| Compound | Space group | System | Method | Remark | Result |
|---|---|---|---|---|---|
| LiSrP | P-6m2, #187 | biaxially strained by -1.2% in the (11-20) plane | SG4 | - | volume 21.4 Å³ per atom |
| W6PbGe2P3 | Cmm2 | - | r²SCAN+rVV10 | - | energy of formation 0.12 eV per atom |
| CaGa₂SiP₄ | I-42m, #121 | - | PBEsol | doubtful | static permittivity 14.9 |
| NaZnCl₃ | Cmc2₁, #36 | - | rVV10 | - | mean electron mass 0.42 electron masses |